Calculated properties

Task: estimate the DFT-PBEsol result for chalcopyrite LiInTe2 (I-42d).
Answer: bulk modulus B 26 GPa

Task: estimate the GFN1-xTB (tight binding) result for B5AlN4As2 (R3, No. 146).
Answer: bulk modulus B 170 GPa

Task: estimate the CHGNet 0.3.0 (machine-learned potential) result for perovskite-type LaRh3B.
Answer: bulk modulus B 154 GPa

Q: What does DFT-PBEsol give for VGe2 (Pnma, No. 62)?
A: The bulk modulus B is 142 GPa.

Q: What does DFT-PBEsol give for CuNb2Sb3 (P-4m2, No. 115)?
A: The bulk modulus B is 135 GPa.

Q: What does PET-OMat-S (machine-learned potential) give for RhPtNiGa (F-43m, No. 216)?
A: The bulk modulus B is 196 GPa.

Task: estimate the SevenNet-0 (machine-learned potential) result for Pb3CdSe2Te2 (R-3m).
Answer: bulk modulus B 43 GPa

Q: What does hybrid DFT (HSE06) give for ScAgGe2 (P4/nmm, No. 129)?
A: The bulk modulus B is 90 GPa.

Q: What does DFT-PBEsol give for Lu6O6SeS2 (P-31m)?
A: The bulk modulus B is 133 GPa.

Q: What does DFT (r2SCAN) give for MnFeHfSi2 (I-4m2) (remark: doubtful)?
A: The bulk modulus B is 150 GPa.

Task: estimate the PET-OMat-S (machine-learned potential) result for Rh4CuAl5 (P4/mmm, No. 123).
Answer: bulk modulus B 170 GPa

Q: What does DFT-PBEsol give for Ga3AlAsBi3 (Pmm2) (on the lattice of Ga3AlPBi3)?
A: The bulk modulus B is 54 GPa.

Task: estimate the MACE-MPA-0 (machine-learned potential) result for ordered CdAuAs0.5Sb0.5 (P3m1, No. 156).
Answer: bulk modulus B 62 GPa

Task: estimate the DFT-PBEsol result for GaAlBP3 (Cm, No. 8).
Answer: bulk modulus B 104 GPa

Q: What does HISS+SOC give for CsRbNiC2 (P-6m2, No. 187)?
A: The bulk modulus B is 32 GPa.

Q: What does DFT-PBEsol give for ScCu2Zn (Fm-3m, No. 225)?
A: The bulk modulus B is 113 GPa.

Task: estimate the hybrid DFT (HSE06) result for YSc4InN6 (P3m1).
Answer: bulk modulus B 203 GPa

Q: What does PET-OMat-S (machine-learned potential) give for Rh3Cu5 (I-4m2, No. 119)?
A: The bulk modulus B is 169 GPa.

Task: estimate the PET-OMat-S+D3(BJ) (machine-learned potential) result for ordered InP0.5As0.5 (R-3m, No. 166).
Answer: bulk modulus B 53 GPa

Q: What does EAM (force field) give for hcp Ru (P63/mmc, No. 194)?
A: The bulk modulus B is 461 GPa.
In experiments on it, the bulk modulus is 320.8 GPa (298 K, isothermal).

Q: What does DFT (r2SCAN) give for MgHgGe2As4 (I-4)?
A: The bulk modulus B is 61 GPa.

Task: estimate the hybrid DFT (HSE06) result for Pd3Cu3Ga2 (Pmmm).
Answer: bulk modulus B 148 GPa

Q: What does PET-OMat-S (machine-learned potential) give for TiNb4Mo5 (P4/mmm, No. 123)?
A: The bulk modulus B is 199 GPa.

Task: estimate the PET-OMat-S (machine-learned potential) result for CuCoSn4 (I422, No. 97).
Answer: bulk modulus B 69 GPa